Computed values

A Rb dopant on a Ba site ($\mathrm{Rb_{Ba}}$) in RuLaBa$_2$O$_6$ (P-1) (1/6 substitution) was studied in MACE-MPA-0+D3(BJ) (machine-learned potential) (remark: not the ground state), where its substitutional energy equals 3.0 eV.
BaIr$_{2}$Sn$_{2}$ (No. 139) was studied in PET-MAD-S 1.6 (machine-learned potential), where its compression modulus equals 74 GPa.
Within LAK, SrAuP (P-6m2) is found to have a density of states within about 0.4 eV of the Fermi energy of 0.202 states/eV per atom.
Ti$_{2}$WSi$_{2}$ (No. 127) was studied in PBEsol, where its stiffness matrix element C33 equals 252.1 GPa, its stiffness matrix element C44 equals 145.2 GPa, its ν$_{H}$ equals 0.231, its longitudinal sound speed in the polycrystalline material equals 6.835 km/s, its transverse acoustic velocity v$_{T}$ in polycrystalline form equals 4.040 km/s and its Debye temperature derived from elastic moduli equals 547.5 K.